Calculated properties

DFT-LDA predicts that L12 Co3Ta has a DOS near EF (about ±0.2 eV) of 1.034 states/eV per atom and a mean Fermi velocity ⟨vF⟩ of 2.482 10⁵ m/s. r2SCAN+rVV10 gives face-centered cubic Pb (at 2 GPa) a DOS near EF (about ±0.2 eV) of 0.459 states/eV per atom and a mean Fermi velocity ⟨vF⟩ of 15.39 10⁵ m/s. DFT-LDA predicts that Ga2Ge (I4/mcm, no. 140) has a DOS near EF (about ±0.2 eV) of 0.394 states/eV per atom. PW91 gives B1 ScAs (+2% biaxial strain parallel to (001)) a DOS near EF (about ±0.2 eV) of 0.135 states/eV per atom.